{"compound": "Zn2GeBr6", "space_group": "C2/c", "method": "r²SCAN+rVV10", "electron density of states mass [m_e]": 1.6, "effective density of conduction states at 300 K [per cm³]": 5e+19, "distance to the next conduction band [eV]": 0.00, "hole mass [m_e]": 1.4, "hole density of states mass [m_e]": 1.6, "effective density of valence states at 300 K [per cm³]": 5.1e+19}
{"compound": "Ir1 Pd1 V6", "space_group": "Pm-3", "method": "r2SCAN meta-GGA", "states at the Fermi level [per eV per atom]": 1.06}